Computed values

Task: estimate the DD-PBE0 on HSE06 geometries result for Cu_i-Sn_Hf in baddeleyite-type HfO2 (charge +2, spin 1/2, about C1 symmetry, nucleus: O with 1 Cu at 1.91 Å, 2 Hf at 2.15 to 2.21 Å and 1 Sn at 2.17 Å, 1.91 Å from the atom with the most spin) (remark: the sign means little, as η is near 1).
Answer: quadrupole coupling eQVzz/h of ¹⁷O -3.29 MHz

Q: What does r2SCAN on HSE06 geometries give for Ge_Al-C_O in alpha-Al2O3 (charge +1, spin 1, about C1 symmetry, nucleus: O with 4 Al at 1.86 to 2.00 Å, 2.65 Å from the atom with the most spin)?
A: The quadrupole coupling eQVzz/h of ¹⁷O is 1.95 MHz and the net spin on the atom (in its Voronoi cell) is 0.058 electrons.